Simulation summary

| Crystal | System | Functional | Remark | Isotropic ³¹P hyperfine coupling constant [MHz] | ³¹P anisotropic hyperfine coupling constant b (A∥ = a + 2b) [MHz] |
|---|---|---|---|---|---|
| gallium phosphide | W_Ga center, charge +1, spin 1, about Td symmetry, nucleus: P with 1 W at 2.36 Å and 3 Ga at 2.40 Å, 2.36 Å from the atom with the most spin, mean of 4 alike | r2SCAN on HSE06 geometries | the isotropic part lacks core polarization | -41.7 | -2.80 |
| indium phosphide | Pt_In center, charge +1, spin 1, about Cs symmetry, nucleus: P with 1 Pt at 2.36 Å and 3 In at 2.60 to 2.61 Å, 2.36 Å from the atom with the most spin | PBEsol on HSE06 geometries | the ground state is unsure; the isotropic part lacks core polarization; in a test radical the isotropic part was over 25% off the all-electron value | 131 | 25.9 |